Computed values

We ran HSE06 hybrid DFT on Po₃TeY₄ (Pm3̄m) and found that its compression modulus is 60 GPa.

We ran r2SCAN meta-GGA on As₂Bi₃Ca₃PSe₃ (Cm) and found that its compression modulus is 54 GPa.

We ran DFT (PBEsol) on TaW₆ (R3̄) and found that its compression modulus is 308 GPa.

We ran PET-OMat-S (machine-learned potential) on HfMo₂N₄Ti (C2/m) and found that its compression modulus is 276 GPa.

We ran MACE-MPA-0 (machine-learned potential) on Sr3PbO5 (P-43m) and found that its compression modulus is 73 GPa.

We ran GFN1-xTB (tight binding) on AlAs₅Ga₄InP (Cm) and found that its compression modulus is 62 GPa.

We ran MACE-MPA-0 (machine-learned potential) on Sc8C4N (R-3m) and found that its compression modulus is 109 GPa.

We ran PET-MAD-S 1.6 (machine-learned potential) on In4SbSe3 (I4/mmm) and found that its compression modulus is 56 GPa.

We ran DFT (PBEsol) on Ru6RhAl7 (P4/mmm) and found that its compression modulus is 219 GPa.

We ran SevenNet-l3i5 (machine-learned potential) on Rh2Co3 (R-3m) and found that its compression modulus is 219 GPa.

We ran PET-OMat-S (machine-learned potential) on Zr6IrBi2 (P-62m) and found that its compression modulus is 104 GPa.

When Nb8Mn3Fe5 (Pm-3m) is calculated with SevenNet-l3i5 (machine-learned potential), the compression modulus is 197 GPa.

When Ga₅NP₄ (I4̄) is calculated with MACE-MPA-0+D3(BJ) (machine-learned potential), the compression modulus is 86 GPa.

When MgPb₄S₂Se₃ (R3m) is calculated with DFT (PBEsol), the compression modulus is 58 GPa.

We ran DFT (PBEsol) on Nb2RuAl3 (P63/mmc) and found that its compression modulus is 178 GPa.

We ran HSE06 hybrid DFT on Cu₂MgS₂SiTe₂ (Fmm2) and found that its compression modulus is 57 GPa.